{"compound": "Ta2MoAlN2", "space_group": "P21/m, no. 11", "system": "neutral Mo vacancy, 24-atom simulation cell, with respect to the elemental phases", "method": "HSE06", "remark": "doubtful: it includes the strain energy of another functional's geometry", "energy of formation [eV]": 1.79}
{"compound": "Ga7P2AsSb4", "space_group": "R3m", "system": "neutral P vacancy (site 2 of 2), 42-atom cell, from the pure elements", "method": "PBEsol", "remark": "doubtful: it relaxed to a cell whose proportions differ from the given one's by over 8%", "energy of formation [eV]": 1.97}
{"compound": "ordered Ga0.6Al0.4P0.6Sb0.4", "space_group": "Cm, no. 8", "system": "neutral P-on-Al antisite, 30-atom simulation cell, with respect to the elemental phases", "method": "r2SCAN", "energy of formation [eV]": 2.99}
{"compound": "Ba3Pt7Cu2", "space_group": "R-3m, no. 166", "system": "neutral Pt-on-Cu antisite, 36-atom simulation cell, with respect to the elemental phases", "method": "PET-OMat-S (machine-learned potential)", "energy of formation [eV]": -0.14}
{"compound": "Mo12PtAg2Al", "space_group": "P2/m", "system": "neutral Mo vacancy (next to 2 Ag, 1 Al, 10 Mo and 1 Pt), 32-atom cell, from the pure elements", "method": "SevenNet-0 (machine-learned potential)", "energy of formation [eV]": 1.93}
{"compound": "Mg2Zn5STe6", "space_group": "R3m", "system": "neutral Te vacancy (site 6 of 6), 42-atom cell, from the pure elements", "method": "r2SCAN+rVV10", "remark": "doubtful: it includes the strain energy of another functional's geometry", "energy of formation [eV]": 3.48}
{"compound": "Sc5Ir3", "space_group": "P63/mcm", "system": "neutral Sc vacancy (3-fold site), 32-atom cell, Sc-rich", "method": "r2SCAN", "energy of formation [eV]": 3.30}
{"compound": "Ca4Ag3Bi8", "space_group": "P-4m2, no. 115", "system": "neutral Ag vacancy (site 3 of 3), 30-atom simulation cell, with respect to the elemental phases", "method": "PET-OMAD-S (machine-learned potential)", "energy of formation [eV]": 0.53}